Computed values

compound, symmetry, method, result
BaCa4Co2N4, P4/ncc, r2SCAN, density-of-states mass of conduction electrons 2.6 m_0; 300 K effective density of conduction-band states N_C 1.1e+20 cm^-3; E(next same-spin CB) − E(lowest CB) 0.00 eV; hole effective mass 32 m_0; density-of-states mass m_d* for holes 14 m_0; N_v at 300 K 1.3e+21 cm^-3
AcInPuO6, P-31c, r2SCAN, density-of-states mass of conduction electrons 17 m_0; 300 K effective density of conduction-band states N_C 1.8e+21 cm^-3; E(next same-spin CB) − E(lowest CB) 0.00 eV; energy separation to the opposite-spin conduction band minimum 0.66 eV; hole effective mass 6.4 m_0; density-of-states mass m_d* for holes 8.2 m_0
BaZrH2Cl8, P-1, r2SCAN+rVV10, density-of-states mass of conduction electrons 3.6 m_0; 300 K effective density of conduction-band states N_C 1.7e+20 cm^-3; energy separation to the next conduction band 0.19 eV; hole effective mass 3.7 m_0; density-of-states mass m_d* for holes 7.4 m_0; N_v at 300 K 5e+20 cm^-3
magnesium tellurite, Pnma, r2SCAN, density-of-states mass of conduction electrons 3.4 m_0; 300 K effective density of conduction-band states N_C 1.6e+20 cm^-3; energy separation to the next conduction band 0.00 eV; hole effective mass 3.4 m_0; density-of-states mass m_d* for holes 6.4 m_0; N_v at 300 K 4.1e+20 cm^-3
FrRbHgF4, I4mm, r2SCAN, density-of-states mass of conduction electrons 0.57 m_0; 300 K effective density of conduction-band states N_C 1.1e+19 cm^-3; energy separation to the next conduction band 3.57 eV; hole effective mass 1.3 m_0; density-of-states mass m_d* for holes 3.1 m_0; N_v at 300 K 1.4e+20 cm^-3
Rb2Pb2TeO6, C2/m, r2SCAN, density-of-states mass of conduction electrons 0.81 m_0; 300 K effective density of conduction-band states N_C 1.8e+19 cm^-3; energy separation to the next conduction band 1.59 eV; hole effective mass 1.2 m_0; density-of-states mass m_d* for holes 2.9 m_0; N_v at 300 K 1.2e+20 cm^-3
C12H11NO2S2, P-1, r2SCAN+rVV10, density-of-states mass of conduction electrons 5.5 m_0; 300 K effective density of conduction-band states N_C 3.3e+20 cm^-3; energy separation to the next conduction band 0.00 eV; hole effective mass 8.6 m_0; density-of-states mass m_d* for holes 10 m_0; N_v at 300 K 7.9e+20 cm^-3
BaPbMnSe3, Cmcm, r2SCAN+rVV10, density-of-states mass of conduction electrons 2.2 m_0; 300 K effective density of conduction-band states N_C 8.4e+19 cm^-3; E(next same-spin CB) − E(lowest CB) 0.01 eV; hole effective mass 0.68 m_0; density-of-states mass m_d* for holes 1.1 m_0; N_v at 300 K 3e+19 cm^-3
AgHgInF6, P42nm, r2SCAN, density-of-states mass of conduction electrons 0.46 m_0; 300 K effective density of conduction-band states N_C 7.9e+18 cm^-3; energy separation to the next conduction band 1.32 eV; hole effective mass 5.0 m_0; density-of-states mass m_d* for holes 20 m_0; N_v at 300 K 2.3e+21 cm^-3
NaTl2TiCl6, P-1, r2SCAN+U+rVV10, density-of-states mass of conduction electrons 6.3 m_0; 300 K effective density of conduction-band states N_C 3.9e+20 cm^-3; E(next same-spin CB) − E(lowest CB) 0.02 eV; hole effective mass 6.9 m_0; density-of-states mass m_d* for holes 5.5 m_0; N_v at 300 K 3.2e+20 cm^-3
Zn2Se3O8, C2/c, r2SCAN, density-of-states mass of conduction electrons 3.9 m_0; 300 K effective density of conduction-band states N_C 1.9e+20 cm^-3; energy separation to the next conduction band 0.42 eV; hole effective mass 8.1 m_0; density-of-states mass m_d* for holes 14 m_0; N_v at 300 K 1.4e+21 cm^-3
C6H4CdN2O4S3, P212121, r2SCAN+rVV10, density-of-states mass of conduction electrons 12 m_0; 300 K effective density of conduction-band states N_C 1e+21 cm^-3; energy separation to the next conduction band 0.00 eV; hole effective mass 5.4 m_0; density-of-states mass m_d* for holes 5.0 m_0; N_v at 300 K 2.8e+20 cm^-3
ScNbIr2Sb2, Pmn21, r2SCAN, density-of-states mass of conduction electrons 1.0 m_0; 300 K effective density of conduction-band states N_C 2.7e+19 cm^-3; energy separation to the next conduction band 0.00 eV; hole effective mass 0.69 m_0; density-of-states mass m_d* for holes 1.7 m_0; N_v at 300 K 5.3e+19 cm^-3
Ag2IrF7, C2/c, r2SCAN, density-of-states mass of conduction electrons 8.6 m_0; 300 K effective density of conduction-band states N_C 6.4e+20 cm^-3; energy separation to the next conduction band 0.00 eV; hole effective mass 6.1 m_0; density-of-states mass m_d* for holes 8.7 m_0; N_v at 300 K 6.5e+20 cm^-3
Sc2TiTe4, C2/m, r2SCAN+rVV10, density-of-states mass of conduction electrons 1.3 m_0; 300 K effective density of conduction-band states N_C 3.7e+19 cm^-3; E(next same-spin CB) − E(lowest CB) 0.14 eV; hole effective mass 1.0 m_0; density-of-states mass m_d* for holes 1.1 m_0; N_v at 300 K 3e+19 cm^-3
Li2NbCl6, Pnnm, r2SCAN, density-of-states mass of conduction electrons 5.2 m_0; 300 K effective density of conduction-band states N_C 2.9e+20 cm^-3; E(next same-spin CB) − E(lowest CB) 0.00 eV; density-of-states mass m_d* for holes 20 m_0; N_v at 300 K 2.3e+21 cm^-3; splitting between the top valence band and the next same-spin band 0.00 eV